First-principles data

| Compound | System | Method | Remark | ¹⁷O quadrupolar coupling constant C_Q [MHz] |
|---|---|---|---|---|
| amorphous InGaZnO₄ with a low mass density of 5.53 g cm⁻³ | O atom (bonded to 2 In, 1 Ga and 1 Zn; 2.55 Å from the defect) at interstitial H (charge -1; as H on metal; nearest metals Ga at 1.6 Å, Zn at 2.0 Å, Ga at 2.6 Å, Zn at 3.1 Å and In at 3.2 Å) | LAK on r2SCAN geometries | such values missed their lab check; a learned potential made the glass; usually not the lowest form at this charge | -1.94 |